* Fe3Ni4Ga in I4/mmm: r²SCAN volume 11.4 Å³ per atom